Within DFT (r2SCAN), Ba₃Al₁₀GeO₂₀ [C2/m] (at 300 K) is found to have a frequency below which heat is carried (50%) of 54 cm-1 and a frequency below which heat is carried (90%) of 320 cm-1.
Within r2SCAN+U, Ba₃Hf₂VO₉ [C2/m] (at 300 K) is found to have a frequency below which heat is carried (50%) of 73 cm-1 and a frequency below which heat is carried (90%) of 249 cm-1.
FeZrTe [F-43m] (at 600 K) was studied in DFT (r2SCAN), where its frequency below which heat is carried (50%) equals 113 cm-1 and its frequency below which heat is carried (90%) equals 188 cm-1.
Within DFT (r2SCAN), Sr₂YCu₂AlO₇ [Ima2] (at 300 K) is found to have a frequency below which heat is carried (50%) of 69 cm-1 and a frequency below which heat is carried (90%) of 476 cm-1.
Within r2SCAN+rVV10, Te (tellurium) [R3̄] (at 300 K) is found to have a frequency below which heat is carried (50%) of 32 cm-1 and a frequency below which heat is carried (90%) of 78 cm-1.
Within DFT (r2SCAN), In₇GeIrO₈ [F4̄3m] (at 600 K) is found to have a frequency below which heat is carried (50%) of 41 cm-1 and a frequency below which heat is carried (90%) of 110 cm-1.
Within DFT (r2SCAN), CuSeO₄ (cupric selenate) [C2/c] (at 600 K) is found to have a frequency below which heat is carried (50%) of 49 cm-1 and a frequency below which heat is carried (90%) of 207 cm-1.
Within DFT (r2SCAN), orthorhombic holmium orthoaluminate (at 600 K) is found to have a frequency below which heat is carried (50%) of 73 cm-1 and a frequency below which heat is carried (90%) of 396 cm-1.
Within r2SCAN+U, tephroite (dimanganese silicate) (at 300 K) is found to have a frequency below which heat is carried (50%) of 65 cm-1 and a frequency below which heat is carried (90%) of 205 cm-1.
K₂PrBr₅ [Pnma] (at 300 K) was studied in r2SCAN+rVV10, where its frequency below which heat is carried (50%) equals 24 cm-1 and its frequency below which heat is carried (90%) equals 85 cm-1.
Within r2SCAN+U, MoO₂Te [P1̄] (at 300 K) is found to have a frequency below which heat is carried (50%) of 78 cm-1 and a frequency below which heat is carried (90%) of 211 cm-1.
Sc2TiVO6 [R3] (at 300 K) was studied in r2SCAN+U, where its frequency below which heat is carried (50%) equals 85 cm-1 and its frequency below which heat is carried (90%) equals 206 cm-1.
LiBa₂Fe₂N₃ [C2/c] (at 600 K) was studied in DFT (r2SCAN), where its frequency below which heat is carried (50%) equals 49 cm-1 and its frequency below which heat is carried (90%) equals 141 cm-1.
Within r2SCAN+rVV10, YPSe₂S₂ [P1̄] (at 300 K) is found to have a frequency below which heat is carried (50%) of 31 cm-1 and a frequency below which heat is carried (90%) of 88 cm-1.
Within r2SCAN+rVV10, SrMg₂Bi₂ [P3̄m1] (at 600 K) is found to have a frequency below which heat is carried (50%) of 43 cm-1 and a frequency below which heat is carried (90%) of 74 cm-1.
Within r2SCAN+rVV10, NdYb₃S₆ [P2₁/m] (at 300 K) is found to have a frequency below which heat is carried (50%) of 43 cm-1 and a frequency below which heat is carried (90%) of 95 cm-1.